Computed values

When the gas-phase dissociative ionization e⁻ + Ru(allyl)Cl(CO)3 → RuCl(CO)3 + allyl⁺ + 2 e⁻ is calculated with r2SCAN-D4//ωB97X-D3(BJ) (remark: not checked against measurements), the reaction threshold energy from thermochemistry at 0 K is 10.77 eV. We ran rev-vdW-DF2 on the reaction CH3C(N)CHO* + O* → CH3C(N)CO* + OH* on the Cu(111) surface (remark: not checked against measurements) and found that its reaction energy at infinite separation of the adsorbed species is 0.10 eV. When the reaction AlI2* + NiCl2* → AlClI2* + NiCl* on the Al/Ni-terminated NiAl(110) surface is calculated with optB88-vdW//rev-vdW-DF2 (remark: the same calculation in rev-vdW-DF2 missed its lab check; further bonds break past the saddle), the activation energy relative to the separately adsorbed reactants is 0.27 eV. When a neutral Ne atom interacting with a neutral Hf atom in vacuum (lowest state found, head-on (180° c.m. scattering), c.m. energies) is calculated with scalar-relativistic PBE0 (remark: not checked against measurements), the closest-approach distance at 1000 eV is 0.507 Å and the closest-approach distance at 3000 eV is 0.3474 Å. We ran ωB97M-V/SMD//B3LYP-D4 on the second transition state in the aqueous cleavage of the Si-B bond of SiH2(OH)-BH3⁻ (a cluster model of boron-doped silicon) by HF2⁻ (3 further explicit waters, etchant at 1 mol/L, direct path with no adduct; at this point: Si-F forms and Si-B breaks) (remark: continuum solvation is poor at so high a charge) and found that its Si(central)–B(leaving) Wiberg index is 0.29, its IAO charge on the central Si atom is 1.24 e, its charge of the departing B atom in the intrinsic atomic orbital basis is -0.33 e and its WBI of the forming Si–F bond is 0.06. We ran HSE06 on r2SCAN geometries on InGaZnO4 (R3m) with Hf on 11.1% of the In sites (1.4×10²¹ cm⁻³) (crystal with Ga and Zn in separate layers, periodic array of neutral dopants, at the undoped r2SCAN lattice, site symmetry m, no spin-orbit coupling) (remark: not checked against measurements; another form is close in energy, and other methods may prefer it) and found that its Fermi energy measured from the bottom of the conduction band in the dopant-free host with as many added electrons and a uniform neutralizing background is 1.374 eV. We ran GGA-PBEsol on polar Pca2₁ HfO2 containing Cd on 3.12% of cation sites together with compensating O-site vacancies on 1.56% of O sites (zero stress, single Hf31CdO63 SQS, single domain, axis 1 ∥ long axis, axis 3 ∥ P (fluorite reference)) (remark: not checked against measurements) and found that its elastic constant C44 is 85 GPa, its elastic constant C55 is 85 GPa and its elastic constant C66 is 121 GPa. We ran LAK with a full core hole on r2SCAN geometries on an O atom (neighbours In at 2.09 Å (which has 5 O), In at 2.12 Å (4 O), In at 2.23 Å (6 O), In at 2.47 Å (7 O); 2.52 Å from the defect) at an O vacancy (charge 0; the missing O was bonded to 3 In; nearest metals In at 1.8 Å, In at 1.9 Å, In at 2.5 Å, In at 3.2 Å and Zn at 3.5 Å) in amorphous In-Ga-Zn oxide (In:Ga:Zn = 2:1:2) (1 eV broadening, energy scale calibrated to ZnO's measured peak) (remark: such values missed their lab check; a learned potential made the glass) and found that its oxygen K-edge XAS onset (0.25 Mb cross-section threshold) is 531.23 eV, its intensity-weighted mean energy of the O K-edge absorption (528–548 eV) is 538.23 eV, its location of the 1st of 3 maxima in the O K-edge absorption cross-section is 533.6 eV, its E_peak (O K-edge XAS, 2nd of 3 peaks) is 538.8 eV and its energy position of peak 3 of 3 in the O K-edge absorption spectrum is 543.5 eV.